Computed values

According to r2SCAN, barium cadmium phosphide (BaCd2P2) (No. 164) has a ρ of 5.47 g/cm^3, a ΔE vs. competing phases of -85 meV atom⁻¹ and an atomisation energy per atom of 2.95 eV/atom.

Measurements on Ca (Im-3m) find a density of 1.52 g/cm³ (bcc, 753 K). Measurements on Ca (Fm-3m) find a cohesive energy of 178.2 kJ/mol (atomisation enthalpy). According to r²SCAN+rVV10, bcc Ca has a ρ of 1.55 g/cm^3, a ΔE vs. competing phases of 16 meV atom⁻¹, an atomisation energy per atom of 2.20 eV/atom and a total DOS at the Fermi energy of 1.53 per eV per atom.